Simulation summary

- zinc-blende ZnS (F-43m), Cu on Zn's site, net spin 1 μB at charge 0 and 0 μB at charge -1: HSE06 hybrid DFT mass-weighted atomic displacement between the relaxed 0 and -1 charge states 2.18 amu^½ Å, max. atomic displacement, 0/-1 0.10 angstrom